Calculated properties

Compound  Case  Functional  Remark  Shortest bond from adsorbate Ru to surface Ta [Å]
Ru(EtCp)2 adsorbed on bare θ-TaN(0001), ending in Ta  non-dissociative adsorption, θ = 1.12 nm⁻²  rev-vdW-DF2  partly dissociated, with a bond stretched by over 18%; the surface is metastable, as it has a lower form; at best metastable, as a reacted form is lower in r2SCAN+rVV10  2.67